[GGA-PBEsol] monoclinic Hf₂ZrTi₃N₆ [Cm, monoclinic]: electronic DOS in a window of about ±0.4 eV centered on the Fermi energy = 0.378 states/eV per atom, Voigt–Reuss–Hill shear modulus = 172.5 GPa, aggregate Young's modulus Y (VRH) = 427.5 GPa, VRH Poisson's ratio = 0.239
[optB88-vdW] orthorhombic Ca₂Rh₄InSb₃ [C222, orthorhombic]: electronic DOS in a window of about ±0.4 eV centered on the Fermi energy = 0.599 states/eV per atom
[OFR2] K2MgCoH6 [P-3m1] (remark: doubtful: it includes the strain energy of another functional's geometry): formation energy per atom = -0.26 eV atom⁻¹
[SevenNet-l3i5 (machine-learned potential)] PtS [P42/mmc], Y substituting for Pt, 1 in 16: substitution energy = -2.86 eV